aqueous half-reaction [CrO3F]⁻ + 2 H2O + 3 H⁺ + 3 e⁻ ⇌ [CrF(OH)3(H2O)2]⁻ by ωB97M-V/C-PCM//B3LYP-D4 with no outer waters (remark: the same calculation in ωB97M-V/SMD missed its lab check) → standard electrode potential relative to the standard hydrogen electrode (SHE) 1.06 V
reaction NiCp(NO)* → Ni(Cp)* + NO* on Ni/Si-terminated NiSi(111) by harmonic transition-state theory on rev-vdW-DF2 (remark: this method missed its lab check on barriers) → log₁₀ of the forward rate constant k_f (s⁻¹) at 200 °C 10.0, log₁₀ of the forward rate constant k_f (s⁻¹) at 300 °C 10.4, log₁₀ of the forward rate constant k_f (s⁻¹) at 400 °C 10.8, log10 k_b (s⁻¹ per site, unit coverages) at 300 °C 2.3, log10 of the probability of reaction per surface impingement from the gas at 300 °C 0.0
TiN(111) with 1 ML NH on the next N sites and adsorbed OH, non-dissociative adsorption, θ = 1.08 nm⁻² by RPA@PBEsol//r²SCAN+rVV10 (remark: not checked against measurements; an idealized termination; a bond of the surface opens) → electronic adsorption energy ΔE_ads, exothermic negative -2.44 eV
amorphous Al2O3, reaction Al-O + H2 → Al-H + H-O of one molecule with one Al-O bond, at one 1.78 Å bond picked as typical, with the attacked Al bonded to 5 O, and the leaving O to 3 Al at angles of 129° and 136° to the bond by PBE0-D3(BJ) on r²SCAN+rVV10 geometries (remark: a learned potential made the glass) → calculated E_g (Γ point, unreacted cell without the molecule) 6.23 eV, calculated zone-center band gap of the supercell with the intact molecule next to the reaction site 6.32 eV
the gas-phase abstraction SiHCl3 + SiCl3 → SiHCl2 + SiCl4 by PW6B95-D3(BJ)//ωB97X-D3(BJ) (remark: the same calculation in ωB97M-V missed its lab check on activation energies) → enthalpy of activation at 298 K (doublet pathway, from separated reactants) 64.7 kJ/mol
Ti2N (P42/mnm), interstitial Li by PBEsol on r²SCAN geometries (remark: not checked against measurements) → E_sol(Li) vs. bulk Li 3.46 eV
OH-terminated amorphous SiO₂ (4.1 OH nm⁻²), reaction O-H* + HfI4 → O-HfI3* + HI at a full inhibitor layer of acetic acid (bound by AcOH + OH* → C2H3O2* + H2O; 3.4 per nm²), 1.45 nm² periodic slab model by r²SCAN+rVV10 (remark: an unconfirmed saddle; one patch of a glass that a learned potential made; the slab has a lower form) → Bader charge on the reacting O atom in the transition state -1.47 e, Bader charge on the reacting H atom in the transition state 0.65 e, Bader charge on the reacting Hf atom in the transition state 2.37 e, Bader charge on the reacting I atom in the transition state -0.63 e
iodine replacing one molybdenum atom 4.6 Å beneath the silicon-terminated (101̄1) face of hexagonal MoSi₂ by BEEF-vdW on rescaled rev-vdW-DF2 geometries (remark: the same calculation in rev-vdW-DF2 missed its lab check on pure metals; metastable, as a structure with a displaced host atom lies lower) → substitution energy of I for Mo (I referenced to gas-phase HI minus ½ H₂, Mo to solid Mo) 7.69 eV
wurtzite GaN with Zn on 8.33% of the cation sites and Si on 8.33% of the cation sites, (0001) film at +2% biaxial strain, one quasi-random Ga40Zn4Si4N48 cell by DFT-PBEsol (remark: the same calculation in HSE06 missed its lab check) → calculated bandgap energy (counting any defect levels) 1.45 eV
Au (Fm-3m), free-standing 0.57 nm diameter [100] nanowire, 6 atoms per repeat by PBEsol on rescaled r²SCAN geometries (remark: this method missed its lab check on elements' work functions; partly reconstructed from the ideal cut; may not be converged in k-points) → Φ 5.45 eV
an extra Hf atom in amorphous Ru50Ta50, relaxed from the largest voids, mean over sites by DFT (r2SCAN) (remark: a learned potential made the glass) → Bader charge of Hf at the transition state of the easiest hop 1.25 e, volume of the Bader basin of Hf at the easiest hop's saddle 14.2 Å^3, m_Hf at the transition state (TS) of the lowest-barrier hop 0.0 μ_B, nearest-neighbour distance of Hf at the saddle point of the lowest-barrier hop 2.53 angstrom
layered hexagonal AlN alloyed with Zn and Mo (6.25% and 2.08% of the cation sublattice, respectively), flat layers imposed, stress-free, Al₄₄Zn₃MoN₄₈ SQS supercell, one configuration by r²SCAN+rVV10 → mean q_B(Al) 2.53 e, mean q_B(Zn) 1.16 e, mean q_B(Mo) 2.31 e, mean q_B(N) -2.44 e